Calculated properties

r2SCAN+rVV10 run on hydroxylated monoclinic HfO₂(-111) surface with 2.3 terminal and 2.3 bridging OH groups per nm², reaction Ru(dmbd)(CO)3 → Ru(dmbd)(CO)2* + CO (Ru(dmbd)(CO)3 = tricarbonyl(2,3-dimethylbutadiene)ruthenium), 1.31 nm² cell finished: Bader charge of the reacting O atom at the transition state = -1.25 e, Bader charge of the reacting Ru atom at the transition state = 0.88 e, Bader charge of the reacting C atom at the transition state = 1.12 e